PBEsol predicts that the (11$\bar{2}$0) surface of ScLuLa$_{2}$O$_{6}$ [P$\bar{6}$m2, no. 187] (3.8 Å thick) has an ionisation energy of 5.03 eV.
HSE06 predicts that the (010) surface of SrInClBr2 [P21/m] (14.1 Å film) has an ionisation energy of 6.10 eV.
WC predicts that the (110) surface of RbCl2F [P4/mmm] (14.0 Å film) has an ionisation energy of 5.84 eV.
r2SCAN predicts that the (001) surface of LuTaO$_{4}$ (lutetium tantalate) [C2/m, no. 12] (13.4 Å thick) has an ionisation energy of 7.73 eV.
r2SCAN gives the (010) surface of Zn$_{4}$HgS$_{4}$Se [Imm2, no. 44] (7.8 Å thick) an ionisation energy of 5.86 eV.
r2SCAN gives the (010) surface of AlGaBAs$_{3}$ [Cm, no. 8] (7.5 Å thick) an ionisation energy of 5.30 eV.
TASK gives the (0001) surface of CdO (cadmium oxide) [P6$_{3}$/mmc, no. 194] (11.8 Å thick) an ionisation energy of 4.87 eV.
vdW-DF3-opt2 gives the (110) surface of SnGe$_{2}$ [Imma, no. 74] (H-passivated thin film, t = 8.0 Å) an ionisation energy of 4.94 eV.